DFT results

At the HSE level, FeSnF₆ in C2/m, #12 shows a computed minimum direct energy gap of 2.53 eV and a computed E_g^SOC of 2.47 eV.
According to r²SCAN+U, Ca2FeMoO6 in P21/c has an elastic stiffness constant C11 of 225 GPa, an elastic stiffness constant C12 of 103 GPa, an elastic stiffness constant C13 of 106 GPa, an elastic stiffness constant C22 of 209 GPa, an elastic stiffness constant C23 of 123 GPa and an elastic stiffness constant C33 of 254 GPa.
According to HSE, Ba₅ScTi₄O₁₅ in Cm, #8 has a computed band gap of 0.00 eV.
According to r²SCAN, K2BiInO4 in P2/m has a minimum In–O interatomic distance of 2.23 Å, a minimum Bi–O interatomic distance of 2.39 Å and a minimum K–O interatomic distance of 2.69 Å.
At the r²SCAN+rVV10 level, Rb2MgIBr3 in Immm shows a hole eff. mass (b direction) of 0.65 m_0 and a hole effective mass along [100] of 0.94 m_0.
According to r²SCAN, CaMg₃Au₄ in P4/mmm, #123 has an optical dielectric constant (real part, 633 nm) of -23 and an imaginary part of the dielectric function at 633 nm of 14.
According to HSE, FrCa₂Ta₃O₁₀ in P4/mmm, #123 has a computed minimum direct energy gap of 4.11 eV, a computed E_g^SOC of 3.62 eV and a computed spin-orbit-corrected direct band-gap energy of 4.03 eV.
According to r²SCAN, Ba122 in I4/mmm, #139 has an ε_2 at 0.5 eV excluding the intraband (Drude) term of 6.0, an ε_2 at 0.75 eV excluding the intraband (Drude) term of 6.4, an ε_2 at 1 eV excluding the intraband (Drude) term of 4.0, an ε_2 at 1.25 eV excluding the intraband (Drude) term of 8.2, an ε_2 at 1.5 eV excluding the intraband (Drude) term of 22 and an ε_2 at 2 eV excluding the intraband (Drude) term of 15.
At the r²SCAN level, Y₅SiS₄ in I4/m, #87 shows an ε_2 at 3 eV excluding the intraband (Drude) term of 5.5 and an ε_2 at 5 eV excluding the intraband (Drude) term of 4.8.
At the r²SCAN+rVV10 shifted to the HSE06 gap level, NaHfCl14 in P1 shows a refractive index for 589 nm light polarised at an angle of 40° to the a-axis of 1.65, an index of refraction at 589 nm for light polarized 53° from the c-axis of 1.62 and a principal refractive index at 589 nm (13° from b) of 1.75.
According to r²SCAN, La₂PdCuGe₂ in P6̄m2, #187 (remark: metallic, and in good metals electrons carry most of the heat) has an electronic thermal conductivity from the Wiedemann–Franz law at room temperature of 15 W m⁻¹ K⁻¹, a ratio of bulk to shear moduli (K/G) of 2.23, a v_l of 4.38 km/s, a transverse speed of sound of 2.32 km/s, an average elastic wave velocity v_m of 2.59 km/s, a Debye temperature T_D of 272 K and a theoretical minimum κ_L of 0.63 W m⁻¹ K⁻¹.
At the r²SCAN+rVV10 level, Cs₂SrYbAs₂ in P4̄m2, #115 shows a magnitude of e²qQ/h at the Sr site of 34.5 MHz, a highest nuclear quadrupole resonance frequency of strontium of 5.74 MHz, an As-site V_zz of -4.83 ×10²¹ V/m², an EFG asymmetry parameter η at the As site of 0.12, a magnitude of e²qQ/h at the As site of 36.3 MHz and a highest nuclear quadrupole resonance frequency of arsenic of 18.2 MHz.
At the r²SCAN+rVV10 level, Cu2WSe4 in P-42m shows a m_e* (∥ ab) of 1.2 m_0 and an electron effective mass along c of 0.67 m_0.
At the r²SCAN level, Sc4IrCu3 in R-3m shows a plasma energy of 4.39 eV, an RMS Fermi velocity of 4.18 ×10⁵ m/s, a resistivity–mean free path product (ρλ) of 11.3 ×10⁻¹⁶ Ω m², a lowest Drude plasma frequency of 4.31 eV, an ω_p,max of 4.43 eV and a resistivity–mean free path product along the best axis of 11.1 ×10⁻¹⁶ Ω m².
At the r²SCAN level, Sb₃O₇ in Imma, #74 shows a L* (CIELAB colour) of 42, an a* value of -1, a CIE 1976 b* coordinate of -11 and a CIELAB chroma C* of 11.
According to r²SCAN, KAgTeF₆ in P3, #143 has a K-site V_zz of -0.63 ×10²¹ V/m², an EFG asymmetry parameter η at the K site of 0.00, a magnitude of e²qQ/h at the K site of 0.923 MHz, a highest nuclear quadrupole resonance frequency of potassium of 0.461 MHz, an Ag-site V_zz of 11.7 ×10²¹ V/m² and an EFG asymmetry parameter η at the Ag site of 0.00.
At the r²SCAN level, ordered Zr₀.₅Ti₀.₅Fe in Fm3̄m, #225 shows an optical dielectric constant (real part, 633 nm) of 3.3 and an imaginary part of the dielectric function at 633 nm of 19.
According to r²SCAN, RbBa3TaO6 in R-3c has a magnitude of e²qQ/h at the Ba site of 111 MHz, a highest nuclear quadrupole resonance frequency of barium of 55.8 MHz, a Ta-site V_zz of 4.94 ×10²¹ V/m², an EFG asymmetry parameter η at the Ta site of 0.00, a magnitude of e²qQ/h at the Ta site of 379 MHz and a highest nuclear quadrupole resonance frequency of tantalum of 81.1 MHz.
At the r²SCAN+rVV10 shifted to the HSE06 gap level, ordered In₀.₅Al₀.₅Sb in P4̄m2, #115 shows a real part of the refractive index at 589 nm with the electric field perpendicular to c of 4.39 and a refractive index for 589 nm light polarised parallel to the c-axis of 4.34.
According to r²SCAN, Rb5P3O10 in C2/c has a n(Rb 4p) per atom summed over filled states of 6.0, a Rb 4p-band center vs. VBM (occupied states) of -8.97 eV, a n(P 3p) per atom summed over filled states of 1.1, a P 3p-band center vs. VBM (occupied states) of -4.86 eV, a n(O 2p) per atom summed over filled states of 5.1 and an O 2p-band center vs. VBM (occupied states) of -2.45 eV.
At the r²SCAN+rVV10 level, KZnAs in P6₃/mmc, #194 shows a shear modulus of elasticity of 27.8 GPa, an elastic modulus (E) of 67.0 GPa, a negative ratio of transverse to axial strain of 0.21, a ρ of 3.86 g/cm³, a bulk modulus B of 33.3 GPa and an A^U of 1.3.
According to r²SCAN+rVV10, Ba₉Sb₃N₂ in P3̄m1, #164 has a DOS at the Fermi level of 0.48 per eV per atom.
According to r²SCAN, Zr₁₀VBi₅ in I422, #97 has an elastic stiffness constant C11 of 194 GPa, an elastic stiffness constant C12 of 82.7 GPa, an elastic stiffness constant C13 of 57.1 GPa, an elastic stiffness constant C33 of 169 GPa, an elastic stiffness constant C44 of 36.3 GPa and an elastic stiffness constant C66 of 71.0 GPa.
According to r²SCAN+rVV10, PdAu₂F₆ in P1̄, #2 has a hole density-of-states effective mass of 6.8 m_0, an effective density of states in the valence band at room temperature of 4.5e+20 cm⁻³ and a ΔE(VB1–VB2) of 0.44 eV.